r2SCAN with HSE06 band edges run on dizinc stannate (P4₁22, tetragonal), Pd in an interstitial position (Pdᵢ) (remark: a lower state may be missing; an unsure finite-size correction; such peaks were too low in GaN) finished: luminescence band maximum for radiative capture of an electron by the defect with charge +3 = 0.79 eV
LC-ωPBE-D3(BJ)/SMD//B3LYP-D4 run on aqueous etch step in which acid hydrolysis with H₃O⁺ breaks the Si-N bond of SiF₂-NH in silicon nitride modeled as the ring cluster SiF₂NH(SiH₂NH), 3 additional explicit H₂O, etchant at 1 mol L⁻¹, alternative pathway (associative) rather than the lowest found (remark: this method missed its lab check; the vibrations don't confirm a saddle; ωB97M-V's Si-N barriers are far below those from measured etch rates) finished: Δ‡G at 25 °C (greatest increase from the reactants or any preceding local minimum) = 45.8 kJ mol⁻¹
PBE0-D3(BJ)/SMD//B3LYP-D4 run on cleavage of the Ga–N bond by aqueous HF₂⁻ in the GaF₂(H₂O)-NHGa(OH)₂(H₂O) cluster model of GaN, 1 M etchant, 3 more waters treated explicitly, bond from the metal to the incoming group forms first (remark: this method missed its lab check; no saddle was found, so a constrained structure stands in for it; includes the metal's uptake of water; the metal may hold too few waters; forms with a further bridge, which can be much lower, were left out) finished: Gibbs free energy change from the isolated reactants to transition state 3 (gallium–nitrogen bond scission) at 25 °C = 30.6 kJ mol⁻¹
RPBE//r2SCAN+rVV10 run on OH-terminated SiO₂(101) (α-cristobalite, single silanols, 4.9 OH nm⁻²), etch step (*CH2)SiF3 + H2O(g) → *CH3 + SiF3(OH)(g) (H2O breaking the last Si-C back bond), supercell cross-section 1.63 nm² (remark: not checked against measurements) finished: E_ads of the reactant (negative if bound) = -0.28 eV, ΔE (separated reactants → separated products) = -0.89 eV, reaction energy E_rxn (separated reactants to separated products, best of the sites sampled) = -0.92 eV, energy of reaction from infinitely separated reactants to surface-bound products prior to desorption = -1.09 eV, E_des of the gaseous product = 0.20 eV
r2SCAN+rVV10 run on H-terminated diamond(111) with a single H on every uppermost C atom, etch step (*C)3CH + HCl(g) → (*C)3CCl + H2(g) (HCl replacing H), supercell cross-section 0.88 nm² (remark: the saddle may be that of another motion) finished: C-Cl distance at the transition state (a bond that the reaction forms) = 3.96 Å, H-H distance at the transition state (a bond that the reaction forms) = 0.77 Å, scissile Cl–H bond length in the transition structure = 2.30 angstrom, scissile C–H bond length in the transition structure = 2.56 angstrom, TS imaginary frequency (lower bound) = 269 cm^-1
HSE06 run on zircon-type hafnium(IV) silicate, Y atom occupying a Hf lattice site neighboring a P atom occupying a Si lattice site (Y_Hf–P_Si), charge -1, spin 1/2, about C1 symmetry, nucleus: O with 1 P at 1.68 Å and 2 Hf at 2.11 to 2.18 Å, 1.68 Å from the atom with the most spin (remark: this charge is never the stable one) finished: p-projected spin magnetization within the atom's PAW sphere = 0.119 electrons
rev-vdW-DF2//r2SCAN+rVV10 run on NO adsorbed on chlorinated rutile TiO2(110), with 2.6 terminal Cl and 2.6 bridging Cl per nm², coverage 0.87 per nm², intact (remark: not checked against measurements; depends on the slab's thickness) finished: E_ads (negative for stable adsorption) = -0.50 eV
PBEsol on rescaled r2SCAN geometries run on TiTaN₂ (I4₁/amd, tetragonal), V_Ti–O complex, O surrounded by 1 Ti, 2 Ta and 3 N (remark: not checked against measurements; the real crystal is probably full of vacancies, unlike this ideal one) finished: binding energy E_b between the vacancy and the O interstitial (zero-point vibrations omitted, positive if binding is favourable) = 1.18 eV, O–vacancy binding energy (relative to interstitial O, positive for attraction, with r2SCAN ZPE correction) = 1.19 eV
optB88-vdW//rev-vdW-DF2 run on CH₃CH₂OH(a) → CH₃CHOH(a) + H(a) on Ru(0001) precovered with 1.3 2,3-dimethylbutadiene/nm², 1.59 nm² cell, dmbd: 2,3-dimethylbutadiene (remark: the same calculation in rev-vdW-DF2 missed its lab check on clean surfaces' barriers; the clean surface's cell may differ in width) finished: ΔE_TS relative to the clean surface (gas-phase reference for both) = 0.16 eV
HSE06 run on diamond-cubic germanium, substitutional Au (Au_Ge), most favourable atomic arrangement for each defect charge (remark: the spin is unsure; a charge isn't stable at this strain) finished: charge transition level ε(+1/0) relative to the VBM at -2% biaxial strain in the (001) plane, most favorable defect orientation = 0.297 eV, charge transition level ε(+1/0) relative to the VBM at +2% biaxial strain in the (001) plane, most favorable defect orientation = 0.014 eV
r2SCAN on HSE06 geometries run on monoclinic hafnium(IV) oxide (P2₁/c, monoclinic), Sn atom occupying a Hf lattice site neighboring a Nb atom occupying a Hf lattice site (Sn_Hf–Nb_Hf), charge 0, spin 1/2, about C1 symmetry, nucleus: Sn with 7 O at 2.03 to 2.36 Å, part of the defect, 3.4 Å from the atom with the most spin finished: Voronoi spin population of the atom = 0.029 electrons
r2SCAN run on Zn+Sn co-substituted rocksalt GaN (cation-site fractions: 8.33% Zn, 8.33% Sn), σ = 0, single SQS configuration, Ga₄₀Zn₄Sn₄N₄₈ (remark: not checked against measurements) finished: unit-cell parameter a = 4.265 angstrom
LDA run on Y/F co-substituted polar orthorhombic Hf₀.₅Zr₀.₅O₂, Y at 12.5% of the cation sublattice and F at 6.25% of the anion sublattice, σ = 0, single SQS configuration, Hf₁₄Zr₁₄Y₄O₆₀F₄ (remark: not checked against measurements) finished: Hill-averaged bulk modulus = 221 GPa, Hill shear modulus, G_H = 104 GPa
r2SCAN+rVV10 run on H₂O (one molecule) on free-standing 1H-MoS₂ monolayer with a ring pore of three Mo and three S columns (remark: r2SCAN+rVV10 missed its lab check on the few such cases measured; the empty sheet may be in a higher spin state; one such state, which may not be the lowest) finished: ΔE_chem vs free gas = -1.93 eV
ωB97M(2) with measured sublimation enthalpies run on the reaction Rh(CH2CHCH2)(CO)2(g) + 7/2 H2(g) → Rh(s) + 2 CO(g) + 3 CH4(g) (remark: the same calculation in ωB97M-V missed its lab check) finished: heat of reaction at 298 K (ΔH) = -2.47 eV
r2SCAN ΔSCF on r2SCAN+rVV10 geometries run on bare AlN(10-10), C atom (bonded to 2 C and F) of intact adsorbed hexafluorobutadiene, coverage 1.08 per nm² (remark: not checked against measurements; at best metastable, as a reacted form is lower; less sure, as electrons probably drifted into a level that the hole pulls down) finished: C 1s CLS vs. gaseous C₄F₆ (C bonded to 2 C and F) = -1.93 eV, final-state (screening) part of the C 1s shift (relative to C bonded to 2 C and F in gaseous C4F6) = -1.59 eV